Computed values

TcNi3Ge4(011) surface (Pm, #6) by PET-MAD (on structures that it relaxed, not DFT) -> dissociative adsorption barrier of gas-phase H2 (MLIP, on MLIP-relaxed structures) 0.00 eV, dissociation barrier of adsorbed H2 (MLIP, on MLIP-relaxed structures) 0.02 eV